Calculated properties

Compound, Space group, System, Method, Remark, Result
Al3RhTa2, P63/mmc, "vanadium at the Ta position, sublattice concentration 1/12", SevenNet-0 (machine-learned potential), -, substitutional energy 0.31 eV
Zr5Hf2C7, R-3m, "neutral missing C atom (site 3 of 4), relative to the pure elements, supercell of 42 atoms", DFT-PBEsol, -, formation enthalpy 1.00 eV
AuGa, Pnma, "Al substituting for Ga, 1 in 16", DFT-PBEsol, -, N(E) within ~0.4 eV of E_F 0.263 states/eV per atom
Sn2PbK2Se4, C2/m, -, DFT-PBEsol, -, "Hill-averaged shear modulus G_H 11.57 GPa; polycrystalline Young's modulus (Hill) 29.81 GPa; Poisson's ratio (Hill) 0.288; polycrystalline P-wave velocity 2.753 km s⁻¹; speed of sound (shear waves, polycrystal) 1.503 km s⁻¹"
ReTa9Si17, C2, -, r2SCAN+SOC, -, N(E) within ~0.4 eV of E_F 0.332 states/eV per atom
Pd2Co3, P3m1, -, MACE-MPA-0 (machine-learned potential), -, bulk modulus K 177 GPa
Ni2LaMgP2, P-3m1, -, DFT-r2SCAN, -, V/N 16.0 Å³/atom
rock-salt PuSb, -, "(001)-oriented surface, 15.3 Å thick film", optB86b-vdW, doubtful: it includes the strain energy of another functional's geometry, specific surface energy 0.88 J m⁻²